bare α-quartz SiO₂(0001) closed by siloxane bridges, etch step (*O)SiF3 + Cl2(g) → *OCl + SiClF3(g) (Cl2 breaking the last Si-O back bond; once the site has reacted with 3 HF), 1.44 nm² cell | r²SCAN+rVV10 (remark: one edge is a state of the slab's back) | position of the slab's lowest empty electronic level after the step and loss of any gaseous product (vacuum level set to zero) -3.67 eV